r2SCAN gives SrLi2SiO4 (No. 152) a total magnetic moment per atom of 0.0 Bohr magnetons per atom.

r2SCAN+rVV10 gives GaCdSbSe (No. 29) a total magnetic moment per atom of 0.0 Bohr magnetons per atom.